CdBr2, sheet, +2% uniaxial strain in its plane, at right angles to a shortest lattice vector by DFT (PBEsol) → ionisation energy 7.17 eV